Simulation summary

Within HSE06, rhombohedral Bi6IrO12 (R-3) is found to have a theoretical energy band gap of 1.5 eV.
Within DD-RSH-CAM with spin-orbit coupling, K2Ba2OTe2 (I4/mmm) is found to have a theoretical energy band gap of 3.8 eV.
Within HSE06, orthorhombic K3TmSb2 (Ibam) (remark: 4f levels left out) is found to have a theoretical energy band gap of 1.7 eV.
orthorhombic TaFe2As3 (Pnma) was studied in r2SCAN+rVV10, where its theoretical energy band gap equals 0.0 eV.